{"compound": "reaction HCOOH* → CHOH* + O* on Ru(10-15) precovered with 1.2 DMPD per nm²", "system": "1.69 nm² cell, dmpd: 2,4-dimethylpentadienyl", "method": "rev-vdW-DF2", "O-C distance in the transition state (breaking bond) [Å]": 1.91, "magnitude of the transition state's imaginary frequency (rigid slab) [cm-1]": 328, "net Bader charge on the adsorbate in the transition state [e]": -0.72, "zero-point correction to the forward barrier [eV]": -0.07}